{"compound": "clean amorphous HfO2", "system": "reaction [C2H6N]* + Ru(tmm)(CO)3 → [C2H6N]Ru(tmm)(CO)2* + CO (Ru(tmm)(CO)3 = tricarbonyl(trimethylenemethane)ruthenium) at a full inhibitor layer of (dimethylamino)trimethylsilane (bound by SiMe3(NMe2) → SiC3H9* + C2H6N*; 0.8 per nm²), 1.19 nm² slab cell, gas phase at 10 Pa", "method": "transition-state theory on ωB97M-V//r²SCAN+rVV10", "remark": "not checked against measurements; an unconfirmed saddle; one patch of a glass that a learned potential made; with estimated vibrations", "log10 of the net rate per site in s⁻¹, ignoring competing reactions (150 °C)": -14.6, "log10 of the net rate per site in s⁻¹, ignoring competing reactions (250 °C)": -11.9, "log10 of the net rate per site in s⁻¹, ignoring competing reactions (350 °C)": -10.1}
{"compound": "a-SiO2 (4.1 OH/nm²)", "system": "reaction O-H* + Ir(MeCp)(chd) → O-Ir(MeCp)(chd·H)* (Ir(MeCp)(chd) = (1,3-cyclohexadiene)(methylcyclopentadienyl)iridium) at a full inhibitor layer of (dimethylamino)trimethylsilane (bound by SiMe3(NMe2) + H* → SiC3H9* + C2H7N; 2.8 per nm²), less one molecule per cell,, surface cell area 1.45 nm²", "method": "HSE06-D3(BJ)//r²SCAN+rVV10", "remark": "not checked against measurements; one patch of a glass that a learned potential made; the slab has a lower form", "transition-state energy (relative to the separated reactants) [eV]": 1.61, "activation barrier (from the adsorbed state) [eV]": 2.40, "shift of the transition-state energy by the inhibitor (inhibited less uninhibited surface, each at its best site) [eV]": 1.67, "reaction energy (from the separated reactants to the adsorbed products) [eV]": 0.73}